DFT results

Ba3In2As3P (space group C2) by HSE06 (remark: without LO-TO splitting) -> highest Γ-point phonon frequency 299 1/cm
tetragonal CaIr2SiPb (space group I4mm, No. 107) by PET-OMAD-S (machine-learned potential) (remark: without LO-TO splitting) -> highest Γ-point phonon frequency 389 1/cm
Ga2Al3N5 (space group R3m), -2.4% biaxial strain in the (0001) plane by PBEsol (remark: without LO-TO splitting) -> highest Γ-point phonon frequency 852 1/cm
Ag2CdI4 (space group I-42m), +1.2% biaxial strain in the (100) plane by HISS (remark: without LO-TO splitting) -> highest Γ-point phonon frequency 143 1/cm
monoclinic SnMoS4 (space group Cm, No. 8), under biaxial strain of +4.5% in the (100) plane by r2SCAN+rVV10 (remark: doubtful: this method may have relaxed the cell to another structure than the given one; without LO-TO splitting) -> highest Γ-point phonon frequency 373 1/cm
Cu2ZnGeTe4 (space group I-4), -1% uniaxial strain along [100] by SevenNet-l3i5 (machine-learned potential) (remark: without LO-TO splitting) -> highest Γ-point phonon frequency 210 1/cm
antiperovskite Sr3SnO (space group Pm-3m), +2.4% biaxial strain in the (001) plane by r2SCAN (remark: without LO-TO splitting) -> highest Γ-point phonon frequency 270 1/cm
rhombohedral GeBi2Se4 (space group R-3m, No. 166), at p = 1.5 GPa by GFN1-xTB (tight binding) (remark: without LO-TO splitting) -> highest Γ-point phonon frequency 214 1/cm
monoclinic CoC2N2SeS (space group Cm, No. 8) by rVV10 (remark: doubtful; without LO-TO splitting) -> highest Γ-point phonon frequency 2111 1/cm
orthorhombic GaAlAsSb (space group Pmm2, No. 25), at p = 4.5 GPa by PBEsol (remark: without LO-TO splitting) -> highest Γ-point phonon frequency 367 1/cm
Au3BiS4 (space group I-42m) by PBEsol (remark: without LO-TO splitting) -> highest Γ-point phonon frequency 283 1/cm
Heusler LiPd2Si by HISS (remark: without LO-TO splitting) -> highest Γ-point phonon frequency 442 1/cm
tetragonal BeMgSn2P4 (space group I-42m, No. 121), fixed BeMgSn2As4 cell by PET-OMat-S+D3(BJ) (machine-learned potential) (remark: without LO-TO splitting) -> highest Γ-point phonon frequency 471 1/cm
trigonal Ti4ZrS5Se5 (space group P3m1, No. 156) by rVV10 (remark: without LO-TO splitting) -> highest Γ-point phonon frequency 342 1/cm
monoclinic Rh4As4Te3S (space group Cm, No. 8), fixed Rh4As4Se3S cell by r2SCAN (remark: without LO-TO splitting) -> highest Γ-point phonon frequency 355 1/cm
Ti6IrBi (space group Pm-3), +1% biaxial strain in the (001) plane by PBEsol (remark: without LO-TO splitting) -> highest Γ-point phonon frequency 307 1/cm
monoclinic CuHg2InTe4 (space group Cm, No. 8), under biaxial strain of +3.6% in the (010) plane by N12 (remark: without LO-TO splitting) -> highest Γ-point phonon frequency 154 1/cm
trigonal AlSbO4 (space group P3121, No. 152) by r2SCAN+D4 (remark: without LO-TO splitting) -> highest Γ-point phonon frequency 950 1/cm
BaAsO3 (space group Fm-3m) by r2SCAN (remark: without LO-TO splitting) -> highest Γ-point phonon frequency 580 1/cm
rhombohedral CdIn2SiO6 (space group R-3, No. 148) by r2SCAN (remark: without LO-TO splitting) -> highest Γ-point phonon frequency 737 1/cm
tetragonal Cr2In (space group I4/mmm, No. 139) by PBEsol (remark: without LO-TO splitting) -> highest Γ-point phonon frequency 345 1/cm
tetragonal Zn3CoN (space group P4/mmm, No. 123), +2% [001] uniaxial strain by SevenNet-0 (machine-learned potential) (remark: without LO-TO splitting) -> highest Γ-point phonon frequency 587 1/cm
monoclinic SrPbC4N4S4 (space group C2, No. 5), fixed BaPbC4N4S4 cell by r2SCAN (remark: without LO-TO splitting) -> highest Γ-point phonon frequency 2076 1/cm
cubic TiPd3Si8 (space group Pm-3m, No. 221), fixed NiPd3Si8 cell by SevenNet-0 (machine-learned potential) (remark: without LO-TO splitting) -> highest Γ-point phonon frequency 285 1/cm